Q: What does r2SCAN give for RaPb3F8 (I4/mmm)?
A: The electron density of states mass is 1.7 m_e, the effective density of conduction states at 300 K is 5.8e+19 per cm³, the distance to the next conduction band is 0.67 eV, the hole mass is 5.8 m_e, the hole density of states mass is 16 m_e and the effective density of valence states at 300 K is 1.7e+21 per cm³.